First-principles data

| compound | space group | system | method | result |
|---|---|---|---|---|
| KSbS2 | C2/c | - | r²SCAN+rVV10 | ΔH_f -0.87 eV/atom |
| triclinic CuV₂O₆ | P1̄, triclinic | - | r²SCANh | cell volume per atom 12.3 Å³/atom |
| orthorhombic Ba₃SnS | Pnma, orthorhombic | temperature: 600, bands: hse06, carriers: holes, doping: 19 | phonons at Γ and the response to a field (r²SCAN+rVV10) | total (electronic + ionic) dielectric constant passed to AMSET 20.3; ħω_po 14 meV |
| cubic Tl₄Al₃Ge₃O₁₂F | P4̄3n, cubic | - | r²SCAN | ΔH_f -2.12 eV/atom |